HSE06 run on CdBa2As2 (Cmc21, No. 36) finished: calculated direct band gap = 1.07 eV, calculated band-gap energy (incl. SOC) = 1.03 eV
HSE06 run on Mn2Ni3Li5O10 (P-1, No. 2) finished: calculated direct band gap = 1.67 eV
r2SCAN+rVV10 run on ordered BaTe0.75Se0.25 (Pmmm, No. 47) finished: calculated direct band gap = 1.93 eV, calculated band-gap energy (incl. SOC) = 1.69 eV
HSE06 run on SnZnCuO4 (Imma, No. 74) finished: calculated direct band gap = 2.95 eV, calculated band-gap energy (incl. SOC) = 2.95 eV
HSE06 run on PaAcSr2N4 (P2/m, No. 10) finished: calculated direct band gap = 1.58 eV, calculated band-gap energy (incl. SOC) = 1.29 eV, calculated direct band gap with SOC = 1.34 eV
HSE06 run on lithium hexafluoroarsenate (R-3, No. 148) finished: calculated direct band gap = 8.39 eV, calculated band-gap energy (incl. SOC) = 8.38 eV
HSE06 run on BaMg2H6 (P4/mmm) finished: calculated direct band gap = 3.89 eV, calculated band-gap energy (incl. SOC) = 3.48 eV
HSE06 run on LaSAt (R-3m, No. 166) finished: calculated direct band gap = 3.61 eV, calculated band-gap energy (incl. SOC) = 2.60 eV, calculated direct band gap with SOC = 3.09 eV
HSE06 run on Cs3Li2PuBr9 (P-3m1) finished: calculated direct band gap = 1.41 eV
HSE06 run on Pb2TeI2 (P-3m1, No. 164) finished: calculated direct band gap = 2.00 eV, calculated band-gap energy (incl. SOC) = 1.09 eV, calculated direct band gap with SOC = 1.09 eV
HSE06 run on C19H12BrN (P-1, No. 2) finished: calculated direct band gap = 3.39 eV, calculated band-gap energy (incl. SOC) = 3.37 eV
HSE06 run on ScPuO4 (R-3m) finished: calculated direct band gap = 2.99 eV
HSE06 run on TcNp2Na3N6 (C2/m, No. 12) finished: calculated direct band gap = 0.98 eV
HSE06 run on SmLa2K3Te6 (C2/m, No. 12) (remark: 4f levels left out) finished: calculated direct band gap = 2.53 eV, calculated band-gap energy (incl. SOC) = 1.85 eV, calculated direct band gap with SOC = 2.41 eV
HSE06 run on Ba2TiO6Te (R3, No. 146) finished: calculated direct band gap = 3.94 eV, calculated band-gap energy (incl. SOC) = 3.52 eV, calculated direct band gap with SOC = 3.77 eV
HSE06 run on Na2MgPuTe4 (P2/m) finished: calculated direct band gap = 0.39 eV